Calculated properties

Calculations on Zn₂GeAs₃(131̄) surface (space group Cc, monoclinic) (Zn₂Ge-terminated, with 3 As beneath) with r2SCAN yield a workfunction of 4.52 eV. With r2SCAN, we obtain for SrMnSbF(101) surface (space group P4/nmm, tetragonal) (Sb-terminated, with MnF beneath) a local magnetic moment of the topmost Mn atoms of 4.16 Bohr magnetons. Calculations on a substitutional C impurity at the B site (C_B) in YWB₄ (space group Pbam, orthorhombic) (Wyckoff site 4h, x = 0.13, y = 0.97, z = 0.5, growth conditions giving the lowest defect formation energy) with r2SCAN with HSE06 band edges yield a formation energy (EF = Eg/2) of 0.83 eV. Calculations on Zn on the Hg site (Zn_Hg) in Hg₃ZnS₄ (space group P4̄3m, cubic) (defect formation energy minimized over growth conditions) with r2SCAN+rVV10 with HSE06 band edges yield a formation energy (EF = Eg/2) of -0.02 eV. With HSE06, we obtain for a substitutional N impurity at the O site (N_O) in BaSr₄Au₂O₈ (space group I4/mmm, tetragonal) a (+1/0) charge transition level above the VBM of 1.06 eV, a (+1/0) charge transition level below the CBM of 1.96 eV, a (0/−1) charge transition level above the VBM of 2.20 eV and a (0/−1) charge transition level below the CBM of 0.82 eV. Calculations on SmTiO₃Cl(001) surface (space group C2/m, monoclinic) (Cl-terminated, with Sm beneath) with r2SCAN (remark: 4f levels left out) yield an isotropic part of the surface stress tensor (positive for tension) of 1.4 N/m. Calculations on C on As's site in In2AlAs3 (space group I-4m2) (site 4f at 0 0.5 0.57, in the growth that favours it most) with r2SCAN+rVV10 with HSE06 band edges yield a defect formation energy of the 0 charge state for EF at the valence band edge of 2.56 eV and a defect formation energy of the -1 charge state for EF at the valence band edge of 2.60 eV. With r2SCAN, we obtain for LaPdIn(112̄1) surface (space group P6̄2m, hexagonal) (terminated by a half layer of PdIn, with La beneath and, on the other side, terminated by a half layer of PdIn, with 2 Pd beneath) an average surface energy of 1.02 J/m2 and a mean surface stress (fxx + fyy)/2 (tension positive) of 0.9 N/m.